| Formula | Case | Method | Ir-C distance (reacting bond in the first reactant) [Å] | Ir-C Mayer bond order (reacting bond in the first reactant) | Hirshfeld charge on the Ir in the first reactant [e] | H-Si distance (reacting bond in the second reactant) [Å] | H-Si Mayer bond order (reacting bond in the second reactant) |
|---|---|---|---|---|---|---|---|
| the gas-phase silylation Ir(cod)Cp + SiH4 → Ir(SiH3)(cod) + CpH | cod: 1,5-cyclooctadiene | ωB97X-D3(BJ) | 2.19 | 1.99 | 0.19 | 1.48 | 0.96 |